Calculated properties

In-Ga-Zn oxide (amorphous, 3:2:1 metal atomic ratio), O atom (neighbours Ga at 1.85 Å (which has 4 O), Zn at 1.86 Å (4 O), In at 2.06 Å (5 O); 2.32 Å from the defect) at an O vacancy (charge +2; the missing O was bonded to 1 In, 2 Ga and 1 Zn; nearest metals In at 2.3 Å, Zn at 2.4 Å, Ga at 2.6 Å, Ga at 2.7 Å and Ga at 3.1 Å), broadening of 1 eV, energy axis shifted so the ZnO peak matches experiment; r2SCAN with half a core hole (remark: such values missed their lab check; a learned potential made the glass); onset of the O K-edge absorption (where the cross-section reaches 0.25 Mb) 532.18 eV; centroid of the O K-edge absorption (over 528 to 548 eV) 538.87 eV; peak energy of the O K-edge absorption (1st of 2 peaks) 537.3 eV; peak energy of the O K-edge absorption (2nd of 2 peaks) 543.4 eV
a-GaZnO (Ga:Zn = 1:1), O atom (neighbours Ga at 1.83 Å (which has 4 O), Ga at 1.86 Å (4 O), Zn at 1.94 Å (4 O)), non-defective cell, melt-quench realization 4, spectrum broadened by 1 eV, photon energies calibrated using the experimental ZnO peak; r2SCAN with half a core hole (remark: such values missed their lab check; a learned potential made the glass); onset of the O K-edge absorption (where the cross-section reaches 0.25 Mb) 532.67 eV; centroid of the O K-edge absorption (over 528 to 548 eV) 539.29 eV; peak energy of the O K-edge absorption (the only peak) 537.6 eV